Simulation summary

At the MACE-MPA-0 (machine-learned potential) level, Co2C (Pnnm) (+1.2% uniaxial strain along [100]) (remark: without LO-TO splitting) shows a highest-frequency Γ mode without LO–TO splitting of 500 cm⁻¹.